ordered PbZr0.5Ti0.5O3 (No. 25), substitutional tantalum impurity at the zirconium site (Ta_{Zr}), 1 in 4
functional: GGA-PBE
remark: doubtful
total spin moment ms of the cell: 0.111 μB
maximum local spin moment: 0.018 μB

KSbSe2 (No. 13), substitutional bismuth impurity at the selenium site (Bi_{Se}) (site 2 of 2), 1 in 16
functional: DFT-LDA
total spin moment ms of the cell: 1 μB
maximum local spin moment: 0.737 μB

SnTiS2Se2 (No. 156), neutral selenium vacancy (V_{Se}) (next to 3 Ti), 24-atom cell
functional: r2SCAN+D3(BJ)
remark: doubtful
total spin moment ms of the cell: 1.996 μB
maximum local spin moment: 0.590 μB

ordered Al0.75Ga0.25P (No. 215), neutral phosphorus vacancy (V_{P}), 32-atom cell
functional: GGA-PBEsol
remark: doubtful
total spin moment ms of the cell: 0.000 μB
maximum local spin moment: 0.000 μB

ordered LiTa0.5Nb0.5O3 (No. 146), neutral niobium vacancy (V_{Nb}), 40-atom cell
functional: r2SCAN meta-GGA
total spin moment ms of the cell: 5 μB
maximum local spin moment: 0.932 μB

LaRbS2 (No. 166), substitutional arsenic impurity at the sulfur site (As_{S}), 1 in 14
functional: r2SCAN meta-GGA
total spin moment ms of the cell: 1 μB
maximum local spin moment: 0.506 μB

Ga3YN4 (No. 156), substitutional germanium impurity at the nitrogen site (Ge_{N}) (site 1 of 4), 25% Ge
functional: DFT-LDA
remark: doubtful
total spin moment ms of the cell: 0.001 μB
maximum local spin moment: 0.001 μB

MoPO5 (No. 85), neutral molybdenum vacancy (V_{Mo}), 28-atom cell
functional: GGA-PBEsol
total spin moment ms of the cell: 1.999 μB
maximum local spin moment: 1.332 μB

In2Ca3As4 (No. 58), neutral arsenic vacancy (V_{As}) (7-fold site), 36-atom cell
functional: HSEsol
remark: doubtful
total spin moment ms of the cell: 0.000 μB
maximum local spin moment: 0.000 μB

Sn3Si3N8 (P-6), O substituting for N (next to 3 Si), 1 in 16
functional: PBEsol0
remark: doubtful
total spin moment ms of the cell: 0.000 μB
maximum local spin moment: 0.000 μB

Li2NbBiO6 (R3), Zr substituting for Bi, 1 in 4
functional: r2SCAN meta-GGA
remark: doubtful
total spin moment ms of the cell: 1 μB

ordered MoS0.5Te1.5 (No. 156), substitutional iron impurity at the molybdenum site (Fe_{Mo}) (next to 3 S and 3 Te), 12.5% Fe
functional: rev-vdW-DF2
remark: doubtful: the moment doesn't fit the electron count, so bands are partly filled on this k-mesh
total spin moment ms of the cell: 2.126 μB
maximum local spin moment: 1.982 μB

Al2Ga3InN6 (No. 156), substitutional selenium impurity at the nitrogen site (Se_{N}) (site 5 of 6), 1 in 18
functional: PBE+D3(BJ)
remark: doubtful
total spin moment ms of the cell: 0.112 μB
maximum local spin moment: 0.005 μB

ordered HfSn0.5Si0.5O4 (No. 119), substitutional indium impurity at the silicon site (In_{Si}), 1 in 4
functional: revTPSS
total spin moment ms of the cell: 1 μB
maximum local spin moment: 0.094 μB

In5BN6 (No. 8), neutral nitrogen interstitial (N_{i}), 36-atom cell
functional: GGA-PBE
total spin moment ms of the cell: 0.926 μB
maximum local spin moment: 0.252 μB

SnTiS4 (No. 156), substitutional vanadium impurity at the tin site, 1 in 4
functional: DFT-LDA
remark: doubtful: the moment doesn't fit the electron count, so bands are partly filled on this k-mesh
total spin moment ms of the cell: 0.778 μB
maximum local spin moment: 0.588 μB